Calculated properties

* α-cristobalite SiO$_2$ (101) with silanol number α$_{OH}$ = 4.9 nm⁻² (single silanols), C atom (bonded to 2 H, C and Al; one of 3 alike) of intact adsorbed AlEt3, coverage 0.61 per nm²: r²SCAN+rVV10 bond length C-H 1.10 Å, bond length C-C 1.54 Å, bond length C-Al 1.98 Å, height above the adsorbate-free surface's top heavy atom 2.7 Å